Calculated properties

Task: estimate the HSE12 result for Ti$_{8}$C$_{5}$ (space group R$\bar{3}$m).
Answer: DOS near E$_{F}$ (about ±0.4 eV) 0.300 states/eV per atom

Task: estimate the r2SCAN meta-GGA result for Mn$_{3}$Nb$_{2}$Ta (space group P4/mmm).
Answer: DOS near E$_{F}$ (about ±0.4 eV) 0.334 states/eV per atom